Computed values

crystal  case  method  remark  lower limit of log10 r_uptake(Cu(111)) − log10 r_uptake(SiO₂) at 150 °C  lower limit of log10 r_uptake(Cu(111)) − log10 r_uptake(SiO₂) at 250 °C  lower limit of log10 r_uptake(Cu(111)) − log10 r_uptake(SiO₂) at 350 °C  upper limit of log10 of the uptake rate on Cu(111) over that on SiO₂ at 150 °C  upper limit of log10 of the uptake rate on Cu(111) over that on SiO₂ at 250 °C  upper limit of log10 of the uptake rate on Cu(111) over that on SiO₂ at 350 °C
pristine Cu(111) compared to a-SiO₂ with a surface OH density of 4.1 per nm²  initial uptake of trichloro(cyclopentadienyl)hafnium after the inhibitor acetylacetone (enol) (100 Pa; a layer with a one-molecule gap in each cell wherever it stays), at 10 Pa precursor  transition-state theory on r2SCAN+rVV10 (no better than guessing on published processes)  this method missed its lab check on sticking probabilities; first steps on ideal surfaces, not a film's selectivity; one patch of a glass that a learned potential made; the limits are for a further step that takes 1 s or no time; the slab has a lower form; this approach missed its lab check on selectivity; uptake on Cu(111) is rough; uptake on SiO2 may be too low  -2.7  -4.4  -5.5  1.2  2.2  2.8